First-principles data

Ziman's formula (on r2SCAN's electron-phonon coupling, with PBEsol's spin-orbit correction) gives Ta4W3Ru (space group Im-3m) (spin-orbit: if heavy) a rise of the phonon-limited resistivity with temperature at 300 K in r2SCAN, with any correction for spin-orbit coupling of 0.365 % per K.
DFT-r2SCAN gives intermetallic Nb11W5 (space group Pm-3m, #221) a bulk modulus of 214 GPa.
phonons alone in r2SCAN, at 300 K gives LiSc3S4 (lithium scandium sulfide) (space group Cmmm, #65) a mean free path of electrons at 300 K in r2SCAN of 5.4 nm.
optB86b-vdW predicts that SnAsTe3 (space group R3m) has a volume of 29.6 Å³/atom.